Simulation summary

1. AlN in P63mc, recoiling Al atom, wurtzite structure, bonded to 4 N, 192-atom cell at 0 K, kicked along [-0.52 1 -0.48 0.13], 41° from pointing at a bonded neighbour, on a line that passes 0.4 Å from the Al atom 3.1 Å ahead, one trajectory after a recoil of 61.6 eV: r²SCAN molecular dynamics number of Al lattice sites left unoccupied 1, number of N lattice sites left unoccupied 0.00, final count of defect atoms (interstitials + shifted atoms + antisites) 2, number of same-species replacements 0.00, distance between the initial and final positions of the primary knock-on atom (PKA) 3.8 Å